First-principles data

r2SCAN+SOC run on MgZrPdCu(110) slab in F4̄3m, cubic, 11.3 Å thick film (remark: doubtful: it includes the strain energy of another functional's geometry) finished: surface energy = 1.48 J m-2
optPBE-vdW run on Ti2InN in P63/mmc, (11-20) surface, 7.6 Å film (remark: doubtful: it includes the strain energy of another functional's geometry) finished: surface energy = 1.84 J m-2
HSE run on Ta₂NbWC₄(112̄0) slab in R3m, rhombohedral, 7.8 Å thick film (remark: doubtful: it includes the strain energy of another functional's geometry) finished: surface energy = 3.22 J m-2
LDA+U run on PuCl₃(0001) slab in P6₃/m, hexagonal, 8.3 Å thick film (remark: doubtful: it includes the strain energy of another functional's geometry) finished: surface energy = 0.43 J m-2
HSE run on ScPd₆Ga₂(010) slab in C2/m, monoclinic, 9.0 Å thick film (remark: doubtful: it includes the strain energy of another functional's geometry) finished: surface energy = 1.12 J m-2
PET-OMat-S (machine-learned potential) run on La5As4S in I4/mmm, (110) surface, 6.1 Å film finished: surface energy = 0.56 J m-2
HISS+SOC run on PbGeTeO₆(112̄0) slab in P312, trigonal, 7.7 Å thick film (remark: doubtful: it includes the strain energy of another functional's geometry) finished: surface energy = 1.00 J m-2
AM05 run on NiCu₂Al(100) slab in I4/mmm, tetragonal, 5.3 Å thick film (remark: doubtful: it includes the strain energy of another functional's geometry) finished: surface energy = 2.33 J m-2
DFT-LDA run on ScTi₄Rh₅(101) slab in P4/mmm, tetragonal, 11.7 Å thick film (remark: doubtful: it includes the strain energy of another functional's geometry) finished: surface energy = 2.58 J m-2
HSE run on TiWO₅(010) slab in Cm, monoclinic, 9.4 Å thick film finished: surface energy = 0.80 J m-2
r²SCAN run on Hf₂Au₈Zn(010) slab in Immm, orthorhombic, 9.8 Å thick film (remark: doubtful: the cells may differ in a second way, such as a distortion that only some of them made, so their differences needn't come from the stated change) finished: surface energy = 1.25 J m-2
r2SCAN+D3(BJ)-ATM run on MgZrRh in P4/nmm, (100) surface, 9.7 Å film finished: surface energy = 2.05 J m-2
DFT-LDA run on K₂PdS₂(100) slab in Immm, orthorhombic, 9.0 Å thick film (remark: doubtful: it includes the strain energy of another functional's geometry) finished: surface energy = 0.99 J m-2
MEAM (force field) run on TiPt7 in I4/mmm, (100) surface, 7.8 Å film finished: surface energy = 2.55 J m-2
r²SCAN run on NbVB(001) slab in I4/mmm, tetragonal, 19.5 Å thick film finished: surface energy = 3.20 J m-2
WC run on TaMo₂(110) slab in P4/mmm, tetragonal, 9.0 Å thick film (remark: doubtful: it includes the strain energy of another functional's geometry) finished: surface energy = 3.15 J m-2
GGA-PBEsol run on Y₃Ir(010) slab in Pnma, orthorhombic, 13.8 Å thick film finished: surface energy = 1.07 J m-2
r²SCAN run on Zr₂AgAl₂(100) slab in P4/mbm, tetragonal, 9.9 Å thick film finished: surface energy = 1.88 J m-2
SevenNet-l3i5 (machine-learned potential) run on CaAlAsO in P63mc, (11-20) surface, 5.8 Å film finished: surface energy = 0.71 J m-2
DFT-LDA run on Sn₂HgBi₂(100) slab in P1̄, triclinic, 8.8 Å thick film finished: surface energy = 0.67 J m-2
SG4 run on NbNiSi(001) slab in Pnma, orthorhombic, 7.0 Å thick film (remark: doubtful: it includes the strain energy of another functional's geometry) finished: surface energy = 3.11 J m-2
r²SCAN run on YPd₃Au₄(100) slab in Immm, orthorhombic, 7.9 Å thick film finished: surface energy = 1.36 J m-2
r2SCAN+SOC run on Sc3Ru2Al in P4/mmm, (110) surface, 4.6 Å film finished: surface energy = 1.76 J m-2
DFT-LDA run on Al₂SSe₂(010) slab in Imm2, orthorhombic, 11.3 Å thick film (remark: doubtful: it includes the strain energy of another functional's geometry) finished: surface energy = 0.74 J m-2
EAM (force field) run on FeNi4Al in C2/m, (100) surface, 11.4 Å film finished: surface energy = 1.80 J m-2
HSE12 run on Sc6Sn2N in Fm-3m, (111) surface, 20.5 Å film (remark: doubtful: it includes the strain energy of another functional's geometry) finished: surface energy = 1.09 J m-2
HSE12 run on In₂CoNiSb₂(112̄0) slab in R3m, rhombohedral, 6.5 Å thick film (remark: doubtful: it includes the strain energy of another functional's geometry) finished: surface energy = 0.93 J m-2
MACE-MPA-0 (machine-learned potential) run on Ca₂AgIn(110) slab in Fm3̄m, cubic, 5.3 Å thick film finished: surface energy = 0.52 J m-2
HSEsol+SOC run on MgScAu₂Si₂(112̄0) slab in P6̄m2, hexagonal, 6.3 Å thick film (remark: doubtful: it includes the strain energy of another functional's geometry) finished: surface energy = 1.54 J m-2
EAM (force field) run on Pt2AuCu in P63/mmc, (11-20) surface, 5.5 Å film finished: surface energy = 1.98 J m-2
r2SCAN+rVV10 run on SrFeO₆I(112̄0) slab in P312, trigonal, 7.8 Å thick film (remark: not the ground state; doubtful: it includes the strain energy of another functional's geometry) finished: surface energy = 1.10 J m-2
MACE-MPA-0 (machine-learned potential) run on NiAuSnBi(112̄0) slab in P3m1, trigonal, 8.4 Å thick film finished: surface energy = 0.63 J m-2